With MACE-MPA-0+D3(BJ) (machine-learned potential), we obtain for Cu2Al2SeSTe2 (space group C2, no. 5) a lowest Γ-point phonon frequency excluding acoustic modes (imaginary reported as negative) of 46.38 1/cm.
Calculations on Cs2LiScCl6 (space group P-3m1, no. 164) with r2SCAN-L yield an E_form of -2.30 eV per atom.
With GGA-PBEsol, we obtain for Al8PAs3Sb4 (space group R3m) a harmonic average of the effective mass of holes over crystal directions of 0.267 m_0, a G_H of 33.43 GPa, a Young's modulus (Voigt–Reuss–Hill average) of 85.06 GPa, an elastic constant C11 of 111.8 GPa and an elastic constant C12 of 38.70 GPa.
Calculations on Mg2Si (space group Fm-3m) (-1% uniaxial strain along [111]) with r2SCAN0 yield a calculated energy band gap of 1.29 eV. In experiments on unstrained Mg2Si (antifluorite, Fm-3m), the band gap is 0.77 eV (0 K).
Calculations on CaMnS2O8 (space group C2/m, no. 12) (at the lattice parameters of CaCoS2O8) with AM05+U+SOC yield a maximum atom-resolved spin moment of 4.661 μ_B and a max. abs. orbital moment on a single atom of 0.000 μ_B.
Calculations on BaOCl (space group C2/m, no. 12) with PBEsol+D3 yield a volume of 22.8 Å^3/atom.
Calculations on RuGe2 (space group C2/m, no. 12) (ε_[100] = +1%, uniaxial) with r²SCAN yield a volume of 15.6 Å^3/atom.
Calculations on B4P2AsSb (space group Pmm2) with GGA-PBEsol (remark: doubtful) yield an average high-frequency dielectric constant of 10.41, a lattice thermal conductivity (κ_xx + κ_yy + κ_zz)/3 at 300 K of 176.6 W m⁻¹ K⁻¹, an isotropic average of the lattice thermal conductivity tensor at 300 K in the absence of isotopic disorder of 209.3 W m⁻¹ K⁻¹ and a direction-averaged n(0) of 3.227.
With r²SCAN, we obtain for LuAgSSe (space group R-3m, no. 166) an electron effective mass of 0.27 m_0.
With HSE06+D3(BJ), we obtain for Lu3BiO4Br4 (space group I4mm) a bulk modulus K of 46 GPa.
With v2-sregTM, we obtain for ScIrAg6 (space group Fm-3m) a calculated energy band gap of 0.00 eV.
Calculations on BaSrZnGe (space group Amm2, no. 38) with HSE12s yield a lowest Γ-point phonon frequency excluding acoustic modes (imaginary reported as negative) of 75.58 1/cm.
With mBEEF, we obtain for AgAl5 (space group Pmmm) (remark: doubtful) a density of states within about 0.2 eV of the Fermi energy of 0.311 states/eV per atom.
Calculations on NiRu3Cu8 (space group P-3m1, no. 164) with HSE (remark: without LO-TO splitting) yield a top zone-centre optical mode of 247 1/cm.
With HSE, we obtain for W2ZnSe4 (space group Fd-3m) an E_form of -0.04 eV per atom.
Calculations on Hg4PbSe4Te (space group Imm2, no. 44) with r2SCAN+rVV10 yield a volume of 32.0 Å^3/atom.
Calculations on NbTa2Mo3 (space group Amm2, no. 38) with r²SCAN yield a density of 12.32 g/cc, a mean nearest-neighbor separation of 2.732 angstrom, an a of 3.214 angstrom, a b of 4.604 angstrom, a c of 13.53 angstrom and a mean first-shell distance at the Ta site of 2.912 angstrom.
Calculations on Sr2ScSbO6 (space group R-3, no. 148) with GGA-PBEsol yield an E_form of -2.78 eV per atom.
Calculations on Ba2CdH6 (space group Fm-3m, no. 225) with GW (G₀W₀@r2SCAN) yield a calculated direct band gap of 3.138 eV.
Calculations on Cu3Ga2Al (space group P4/mmm, no. 123) with r²SCAN yield a density of 7.424 g/cc, a mean nearest-neighbor separation of 2.597 angstrom, an a of 3.158 angstrom, a c of 8.007 angstrom and an average nearest-neighbor distance at the 8-coordinate Cu site of 2.602 angstrom.
With GGA-PBEsol, we obtain for ScZrNi2 (space group Fm-3m) a bulk modulus K of 135 GPa.
With r²SCAN, we obtain for Hf3TaN3 (space group R3m, no. 160) (at the lattice parameters of Hf3ZrN3) a mean nearest-neighbor separation of 2.240 angstrom and an average nearest-neighbor distance at the 6-coordinate Ta site of 2.216 angstrom.
With r2SCAN+SOC, we obtain for AgAu3Br3I (space group Cm, no. 8) an electron effective mass of 0.60 m_0.
With rVV10, we obtain for Ca2MnI6 (space group P-31m, no. 162) a lowest Γ-point phonon frequency excluding acoustic modes (imaginary reported as negative) of 33.99 1/cm.